CdAl2S2O2 (Imma) / LDA / average electron effective mass 0.26 m₀
Y₂CdZrO₆ (P2₁/c, #14) / PBE / average electron effective mass 0.51 m₀
WMoSe₄ (Pmma, #51), isolated sheet, number of layers: 1 / r2SCAN+rVV10 / average electron effective mass 0.43 m₀
Cs₂PbGeI₆ (P4/m, #83) / revPBE+D3(BJ) / average electron effective mass 0.17 m₀
InGaAl₄N₆ (Pm, #6) / mBJ / average electron effective mass 0.29 m₀
molybdite (MoO₃), isolated sheet, number of layers: 1 / rev-vdW-DF2 / average electron effective mass 0.60 m₀
In₄Se₃S (Cm, #8), isolated sheet, number of layers: 2 / r2SCAN+D3(BJ) / average electron effective mass 0.19 m₀
Al₃GaAs₂Sb₂ (P3m1, #156) / r²SCAN / average electron effective mass 0.11 m₀
GaAl₄P₅ (Imm2, #44) / revPBE+D3(BJ) (remark: doubtful) / average electron effective mass 0.34 m₀
CaMgCo4O8 (Amm2) / r2SCAN+rVV10 (remark: doubtful) / average electron effective mass 4.14 m₀
LaYGeI2 (R3m) / PBE+D3(BJ) (remark: doubtful: the gap is so narrow that the bands may be inverted) / average electron effective mass 0.32 m₀
Bi₄Sb₄S₆Te₃Se₃ (Pm, #6) / PBE+D3 (remark: doubtful: the gap is so narrow that the bands may be inverted) / average electron effective mass 0.20 m₀